Computed values

Q: What does AM05 give for Sn2GeTe4 in C2/m?
A: The electronic density of states near the Fermi level (within about 0.4 eV) is 0.395 states/eV per atom.

Task: estimate the AM05 result for neutral Au(Ni) (site 2 of 3) in Ni3Au3InSn5 in P3m1 (36-atom cell).
Answer: electronic density of states near the Fermi level (within about 0.4 eV) 0.438 states/eV per atom

Q: What does OFR2 give for Pt2Au3Ag2 in C2/m?
A: The electronic density of states near the Fermi level (within about 0.2 eV) is 0.418 states/eV per atom.

Task: estimate the PBEsol result for Hf3NbCN2(100) surface in I4mm (6.7 Å film).
Answer: surface energy γ 1.8 J m-2

Q: What does SevenNet-l3i5 (machine-learned potential) give for Na(Cu) in delafossite LaCuO2 in R-3m (1 in 8)?
A: The substitution energy E_sub is -1.0 eV.

Task: estimate the PBEsol result for Ti3Rh4In in C2/m.
Answer: cell volume per atom 15 Å3/atom

Task: estimate the DD-PBE0 result for Pb substituting for Ti in ilmenite NiTiO3 in R-3 (1 in 8) (remark: not the ground state).
Answer: calculated maximum gap around the Fermi energy 2.815 eV, calculated highest occupied to lowest unoccupied eigenvalue gap 2.815 eV, net spin magnetization integrated over the cell 16 Bohr magnetons and maximum spin magnetic moment on a single atom 1.661 Bohr magnetons

Q: What does PET-OMAD-S (machine-learned potential) give for neutral V(Ru) (next to 6 La and 3 Mg) in MgLaRu in P31m (27-atom cell, from the pure elements)?
A: The ΔEf is -0.1 eV.

Q: What does HSEsol give for Nb4Au(100) surface in C2/m (13.4 Å film)?
A: The electronic density of states near the Fermi level (within about 0.2 eV) is 0.893 states/eV per atom.

Task: estimate the HSE06 result for V2RhGa(100) surface in I4/mmm (8.2 Å film).
Answer: calculated bandgap 0.0 eV

Q: What does PBEsol give for vanadium replacing Mo in NdTlMo2O8 in P4/nnc (1 in 4) (remark: doubtful)?
A: The calculated highest occupied to lowest unoccupied eigenvalue gap is 0.000 eV.

Q: What does OFR2 give for BaAl2Si2 in I4/mmm?
A: The electronic density of states near the Fermi level (within about 0.4 eV) is 0.253 states/eV per atom.

Task: estimate the r2SCAN result for FePt3Ga(100) surface in C2/c (8.7 Å film).
Answer: avg. NN distance rNN 2.549 Å, extent of the slab's atomic coordinates along the surface normal 6.795 Å and separation of the closest pair of atoms 2.498 Å

Q: What does HSE06 give for a neutral P interstitial in Ga5Al2PAs6 in I-4m2 (28-atom cell) (remark: doubtful)?
A: The net spin magnetization integrated over the cell is 0.000 Bohr magnetons and the maximum spin magnetic moment on a single atom is 0.000 Bohr magnetons.

Task: estimate the r2SCAN result for As substituting for S (next to 3 Re) in TaRe3S4Te4 in R3m (1 in 16).
Answer: electronic density of states near the Fermi level (within about 0.4 eV) 0.423 states/eV per atom

Task: estimate the HSE06 result for the (010) surface of CdZn4S2Te3 in Cm (6.2 Å film).
Answer: avg. NN distance rNN 2.417 Å, extent of the slab's atomic coordinates along the surface normal 4.743 Å and separation of the closest pair of atoms 2.266 Å